## vanadium- and nitrogen-doped tetragonal HfO2 (space group P42/nmc) with V on 6.25% of the cation sites and N on 3.12% of the anion sites, fully relaxed Hf30V2O62N2 supercell, one special quasi-random structure
DFT (r2SCAN) results
remark: not checked against measurements
shortest pseudocubic lattice parameter: 5.055 Å
intermediate pseudocubic lattice constant: 5.056 Å
longest edge of the pseudocubic cell: 5.214 Å